Calculated properties

## near-interface H interstitial at Al2O3 on Al0.25Ga0.75N(0001), 5.0 Å from interface 1 into the amorphous Al2O3 layer, Ga-polar Al0.25Ga0.75N(0001) in contact with a-Al2O3, +1 charge state bonded to 1 O, -1 charge state bonded to 2 Al
HSE06 results
remark: one site in one model; shallow levels aren't counted; its depth differs with its charge
q(EF = E_VBM), Al0.25Ga0.75N: 1 e
stable charge state at the CBM of Al0.25Ga0.75N: -1 e